DFT results

SiOCN (amorphous, 11 at% H, model formula Si40O40N18C10H14), reaction Si-O + NH3 → Si-NH2 + H-O of one molecule with one Si-O bond, in the transition state, for a 1.62 Å bond chosen as representative, where the Si under attack is bound to 3 O and 1 N and the departing O to 2 Si at 120° to the bond / r²SCAN+rVV10 (remark: the glass is a bond-switching model; the attacked bond doesn't fully break) / wavenumber of the imaginary mode with the remaining glass immobilised 292 cm⁻¹ / distance of the departing oxygen atom from the attacked silicon atom 1.82 Å / Si(attacked)–N(molecule) distance 1.78 Å / N(molecule)–H(transferred) distance 1.69 Å / O(leaving)–H(transferred) distance 1.04 Å
H-free a-SiO_xC_y with 9 at.% C (cell composition Si42C10O64), reaction Si-O + HF → Si-F + H-O of one molecule with one Si-O bond, TS for attack on Si with 4 O ligands, at one bond of length 1.67 Å selected for a low transition state, leaving O attached to 2 Si at 133° relative to the bond / r²SCAN+rVV10 (remark: the glass is a bond-switching model) / wavenumber of the imaginary mode with the remaining glass immobilised 331 cm⁻¹ / distance of the departing oxygen atom from the attacked silicon atom 1.83 Å / Si(attacked)–F(molecule) distance 1.98 Å / F(molecule)–H(transferred) distance 1.07 Å / O(leaving)–H(transferred) distance 1.31 Å
amorphous silicon nitride with excess silicon and 13 at.% incorporated H (SiN:H, simulated as Si52N56H16), reaction Si-N + HF → Si-F + H-N of one molecule with one Si-N bond, at one 1.78 Å bond picked for a low transition state, with the attacked Si bonded to 3 N and 1 Si, and the leaving N to 3 Si at angles of 103° and 113° to the bond, at the transition state / r²SCAN+rVV10 (remark: the glass is a bond-switching model; the attacked bond doesn't fully break) / wavenumber of the imaginary mode with the remaining glass immobilised 453 cm⁻¹ / distance of the departing nitrogen atom from the attacked silicon atom 1.88 Å / Si(attacked)–F(molecule) distance 2.18 Å / F(molecule)–H(transferred) distance 1.08 Å / N(leaving)–H(transferred) distance 1.39 Å
hydrogenated amorphous silicon carbide (a-SiC:H, 42 at.% H, Si40C44H60 cell), reaction Si-C + HF → Si-F + H-C of one molecule with one Si-C bond, at one 1.92 Å bond picked as typical, with the attacked Si bonded to 4 C, and the leaving C to 2 H and 2 Si at angles of 103°, 109° and 120° to the bond, at the transition state / r²SCAN+rVV10 (remark: the glass is a bond-switching model; the highest of 2 saddles) / wavenumber of the imaginary mode with the remaining glass immobilised 218 cm⁻¹ / distance of the departing carbon atom from the attacked silicon atom 2.91 Å / Si(attacked)–F(molecule) distance 2.34 Å / F(molecule)–H(transferred) distance 2.20 Å / C(leaving)–H(transferred) distance 1.08 Å
amorphous silicon nitride with 20 at.% incorporated H (SiN:H, simulated as Si44N62H26), reaction Si-H + NH3 → Si-NH2 + H2 of one molecule with one Si-H bond, at one 1.48 Å bond picked for a low transition state, with the attacked Si bonded to H at 1.48, N at 1.78, N at 1.81 and N at 1.82 Å, and the leaving H to 1 Si, at the transition state / r²SCAN+rVV10 (remark: the glass is a bond-switching model) / wavenumber of the imaginary mode with the remaining glass immobilised 367 cm⁻¹ / distance of the departing hydrogen atom from the attacked silicon atom 2.38 Å / Si(attacked)–N(molecule) distance 1.86 Å / N(molecule)–H(transferred) distance 1.06 Å / distance between the leaving H and the transferred H 1.68 Å
Si27C18O45H54 supercell representing low-k OSG (SiCOH) with 2 terminal methyls per 3 Si, reaction Si-CH3 + NH3 → Si-NH2 + CH4 of one molecule with one Si-CH3 bond, at the saddle point for one representative bond, initial d(Si–C) = 1.84 Å, attacked Si bound to 3 O + 1 C, leaving C to 3 H + 1 Si, initial angles to the bond at C = 109°, 110°, 113° / r²SCAN+rVV10 (remark: the glass is a bond-switching model) / wavenumber of the imaginary mode with the remaining glass immobilised 1175 cm⁻¹ / distance of the departing carbon atom from the attacked silicon atom 2.23 Å / Si(attacked)–N(molecule) distance 1.87 Å / N(molecule)–H(transferred) distance 1.38 Å / C(leaving)–H(transferred) distance 1.30 Å
OSG (SiCOH) with one methyl group per Si atom (modeled as Si22C22O33H66), reaction Si-CH3 + HCl → Si-Cl + CH4 of one molecule with one Si-CH3 bond, at the TS, single site selected for low E_TS, initial d(Si–C) = 1.84 Å, attacked Si bonded to 3 O + 1 C, leaving C to 3 H + 1 Si at θ = 111°, 111°, 112° from this bond / r²SCAN+rVV10 (remark: the glass is a bond-switching model) / wavenumber of the imaginary mode with the remaining glass immobilised 155 cm⁻¹ / distance of the departing carbon atom from the attacked silicon atom 2.23 Å / Si(attacked)–Cl(molecule) distance 2.71 Å / Cl(molecule)–H(transferred) distance 1.95 Å / C(leaving)–H(transferred) distance 1.18 Å
amorphous SiOₓ with x = 1.75 (modelled as Si40O70), reaction Si-Si + H2O → Si-OH + H-Si of one molecule with one Si-Si bond, at one 2.35 Å bond picked for a low product and as typical, with the attacked Si bonded to 3 O and 1 Si, and the leaving Si to 3 O and 1 Si at angles of 102°, 103° and 132° to the bond, at the transition state / r²SCAN+rVV10 (remark: the glass is a bond-switching model; other bonds change too) / wavenumber of the imaginary mode with the remaining glass immobilised 1200 cm⁻¹ / separation between the attacked Si and the departing Si 2.64 Å / Si(attacked)–O(molecule) distance 1.93 Å / O(molecule)–H(transferred) distance 1.29 Å / Si(leaving)–H(transferred) distance 1.72 Å
amorphous phase of Si2N2O, reaction Si-O + HBr → Si-Br + H-O of one molecule with one Si-O bond, in the transition state, for a 1.6 Å bond chosen as representative, where the Si under attack is bound to 3 O and 1 N and the departing O to 2 Si at 145° to the bond / r²SCAN+rVV10 (remark: a learned potential made the glass; other bonds change too; the attacked bond doesn't fully break) / wavenumber of the imaginary mode with the remaining glass immobilised 538 cm⁻¹ / distance of the departing oxygen atom from the attacked silicon atom 1.74 Å / Si(attacked)–Br(molecule) distance 3.29 Å / Br(molecule)–H(transferred) distance 2.85 Å / O(leaving)–H(transferred) distance 0.97 Å
methylated silica glass (SiCOH) with three Si atoms per methyl group (simulation cell Si30C10O55H30), reaction Si-CH3 + H2 → Si-H + CH4 of one molecule with one Si-CH3 bond, at the TS, single site selected for low E_TS, initial d(Si–C) = 1.83 Å, attacked Si bonded to 3 O + 1 C, leaving C to 3 H + 1 Si at θ = 107°, 112°, 113° from this bond / r²SCAN+rVV10 (remark: the glass is a bond-switching model; other bonds change too) / wavenumber of the imaginary mode with the remaining glass immobilised 1311 cm⁻¹ / distance of the departing carbon atom from the attacked silicon atom 2.16 Å / separation between the Si under attack and the incoming molecule's attacking H 1.66 Å / r(attacking H···transferred H) 1.12 Å / C(leaving)–H(transferred) distance 1.37 Å
amorphous SiO2, reaction Si-O + H2S → Si-SH + H-O of one molecule with one Si-O bond, at one 1.63 Å bond picked for a low transition state, with the attacked Si bonded to 4 O, and the leaving O to 2 Si at an angle of 117° to the bond, at the transition state / r²SCAN+rVV10 (remark: a learned potential made the glass) / wavenumber of the imaginary mode with the remaining glass immobilised 886 cm⁻¹ / distance of the departing oxygen atom from the attacked silicon atom 1.84 Å / Si(attacked)–S(molecule) distance 2.36 Å / S(molecule)–H(transferred) distance 1.60 Å / O(leaving)–H(transferred) distance 1.23 Å
amorphous SiBCN with 8% H (modelled as Si28B24N54C8H10), reaction Si-N + H2O → Si-OH + H-N of one molecule with one Si-N bond, at one 1.71 Å bond picked as typical, with the attacked Si bonded to 3 N and 1 C, and the leaving N to 1 H and 2 Si at angles of 114° and 128° to the bond, at the transition state / r²SCAN+rVV10 (remark: the glass is a bond-switching model; the attacked bond doesn't fully break) / wavenumber of the imaginary mode with the remaining glass immobilised 628 cm⁻¹ / distance of the departing nitrogen atom from the attacked silicon atom 1.83 Å / Si(attacked)–O(molecule) distance 2.07 Å / O(molecule)–H(transferred) distance 1.40 Å / N(leaving)–H(transferred) distance 1.15 Å